Calculated properties

| formula | functional | remark | result |
|---|---|---|---|
| tetragonal MoO2(101) covered by cubic Na(110) | r2SCAN+rVV10 | - | interfacial work of separation 1.40 J/m²; shortest interatomic distance across the interface 2.17 angstrom |
| Bi(0001)/TiO2-terminated BaTiO3(001) interface | r2SCAN+rVV10 | this method failed a lab check: a work of adhesion's change between two substrates | interfacial work of separation 0.460 J/m²; work of adhesion (limited to the metal's work of cohesion) 0.461 J/m²; contact angle θ 61.1 degrees |
| rhombohedral RbTmS2(10-14) covered by hexagonal PrBr3(10-10) | r2SCAN+rVV10 | - | interfacial work of separation 0.328 J/m²; shortest interatomic distance across the interface 2.87 angstrom; interface dipole Δ 1.34 eV |
| trigonal MgCl2(0001) covered by hexagonal NaO(0001) | r2SCAN+rVV10 | - | interfacial work of separation 0.0775 J/m²; shortest interatomic distance across the interface 2.94 angstrom; interface dipole Δ 0.854 eV |
| cubic Cu(100) covered by cubic PrCd(100), fit 4 | r2SCAN+rVV10 | - | interfacial work of separation 2.40 J/m²; shortest interatomic distance across the interface 2.78 angstrom; ΔΦ (PrCd relative to Cu) -1.82 eV |
| I4/mmm In(101) on R-3m SnSb2Te4(0001) | r2SCAN+rVV10 | this method failed a lab check: work of separation | interfacial work of separation 0.444 J/m² |
| orthorhombic Ag2SeO4(111) covered by monoclinic Ni3Sn4(20-1) | r2SCAN+rVV10 | this method failed a lab check: work of separation | interfacial work of separation 1.33 J/m² |
| cubic Rh(111) covered by cubic NiAl(111) | r2SCAN+rVV10 | - | interfacial work of separation 4.16 J/m²; shortest interatomic distance across the interface 2.25 angstrom; ΔΦ (NiAl relative to Rh) -0.944 eV |